DFT results

Q: What does r2SCAN+rVV10 give for a surface Rh atom (bonded to 9 Rh, and to O and Ru of the adsorbate; 0.1 Å above the adsorbate-free surface's top heavy atom) beside reacted RuO4 (split into O3Ru (on Rh) and O (on Rh)) on bare Rh(111) slab (surface coverage 1.01 nm⁻²) (remark: other products may be lower)?
A: The shortest Rh-Rh bond distance is 2.67 Å, the Rh-Rh bond length (max) is 2.80 Å, the length of the Rh-O bond to the adsorbed species is 2.01 Å and the length of the Rh-Ru bond to the adsorbed species is 2.62 Å.